Computed values

Crystal  Space group  Case  Method  Remark  Result
LiBaF3 (barium lithium fluoride)  Pm-3m, No. 221  -  r2SCAN meta-GGA  -  average self-force constant of Li 67 N/m; average self-force constant of Ba 106 N/m; average self-force constant of F 72 N/m
Ba1 Co3 Ni1 O8  R-3m, No. 166  -  r2SCAN+U and HSE06  -  highest polar longitudinal optical phonon frequency 707 1/cm
Ba2 Cr2 Cs1 F11  I4/mmm, No. 139  -  r2SCAN+U  -  maximum phonon wavenumber 645 1/cm; maximum longitudinal phonon frequency at the Gamma point 645 1/cm; average phonon frequency 253 1/cm; equivalent Debye temperature for the first phonon frequency moment 485 K; widest gap in the phonon density of states 82 1/cm; zero-point energy 47.1 meV atom⁻¹
Rb3Mn2Br2Cl5  I4/mmm  -  r2SCAN+U+rVV10  -  cV(298 K) 0.411 J/(g K)
Ag2 As2 Se5  C2/m, No. 12  300 K  r2SCAN+rVV10  metallic, and in good metals electrons carry most of the heat; the lattice part leaves out scattering by electrons, so may be too high  lattice thermal conductivity along [010] 1.7 W m-1 K-1
ordered Hg0.5Zn0.5S  P-4m2, No. 115  hole carriers  r2SCAN + SOC  The undoped crystal's own electrons and holes change the coefficient by 10 μV/K or more up to 10¹⁸ per cm³ at 900 K, and the second set's often at heavier doping and lower temperature too. Those values hang on the gap, and on giving electrons and holes the same relaxation time. r2SCAN usually makes a gap too narrow. HSE06 gives these bands a gap of 1.54 eV  highest power factor normalised by the relaxation time at 300 K 8.4 ×10¹⁰ W/(m K² s); highest power factor normalised by the relaxation time at 600 K 31 ×10¹⁰ W/(m K² s); highest power factor normalised by the relaxation time at 900 K 61 ×10¹⁰ W/(m K² s)
orthorhombic PdSe2  Pbca  at 300 K  r2SCAN+rVV10  -  median velocity of phonons carrying heat along the worst-conducting direction 0.96 km s⁻¹; median lifetime of heat-carrying phonons along the direction of lowest thermal conductivity 44 ps
O3 Rh1 Tb1  Pnma, No. 62  -  r2SCAN meta-GGA  -  average self-force constant of Tb 219 N/m; average self-force constant of Rh 460 N/m; average self-force constant of O 209 N/m
Ba2 Ca1 In2 P4  C2/m, No. 12  -  r2SCAN+rVV10 and r2SCAN  -  electron Fröhlich coupling constant 0.862; polaron binding energy for electrons 25 meV; polaron mass for electrons 0.38 m₀; mean LO phonon frequency ωLO 28 meV
H3 N1 O6 Sr2  P-62m, No. 189  -  r2SCAN meta-GGA  -  highest polar longitudinal optical phonon frequency 3798 1/cm
B-type scandium sesquioxide  C2/m, No. 12  hole carriers  HSE06 + SOC  -  peak relaxation-time-normalized power factor at 300 K with S at least 100 μV K⁻¹ in absolute value 9.1 ×10¹⁰ W/(m K² s)
Au1 Ba2 Cu1 O4  P4/mmm, No. 123  -  r2SCAN meta-GGA  may be too low, without LO-TO splitting  maximum phonon wavenumber 585 1/cm
LaHfO2N (lanthanum hafnium oxynitride)  I2_12_12_1, No. 24  -  r2SCAN meta-GGA  -  electron Fröhlich coupling constant 1.89; polaron binding energy for electrons 132 meV; polaron mass for electrons 1.1 m₀; Fröhlich coupling constant α for holes 2.62; hole polaron binding energy 183 meV; polaron mass for holes 2.4 m₀
B4 Dy1 Mo1  Pbam, No. 55  -  r2SCAN meta-GGA  -  B a-axis RMS displacement at 298 K 0.059 angstrom; rms displacement u_rms of B along [010] at T = 298 K 0.058 angstrom; square root of the c-axis mean-square displacement (MSD) of B at 298 K 0.063 angstrom
InS  R3m  -  r2SCAN and r2SCAN+rVV10  signs depend on the cell's orientation  Pockels tensor component r22 -2.65 pm/V; Pockels tensor component r33 -0.74 pm/V; Pockels tensor component r51 0.27 pm/V; Pockels tensor component r13 0.13 pm/V
Br3 Cs1 V1  P6_3/mmc, No. 194  -  r2SCAN+U+rVV10  -  formation energy per atom -1.62 eV/atom